Computed values

cubic Cu (Fm-3m, #225), cleavage fracture on a (100) plane decorated with As_Cu substitutional defects, As areal density 3.92 nm⁻², i.e. 1 per 4 in-plane primitive cells, uncharged cell, interlayer spacing 1.79 Å at the cut
functional: r²SCAN+rVV10 on r²SCAN geometries
remark: the same calculation in r2SCAN missed its lab check
change in the relaxed work of separation per As atom (its segregation energy from the crystal to the new surface, negative if it embrittles): -1.24 eV
relative change in the relaxed work of separation (from the pure crystal's): -19.1 %